Task: estimate the PBE0 result for A15 niobium-germanium.
Answer: lattice constant a 5.126 Å
In experiments on it, a = 5.152 Å (A15, neutron irradiated to 0.75e19 n/cm2, disordered, X-ray diffraction).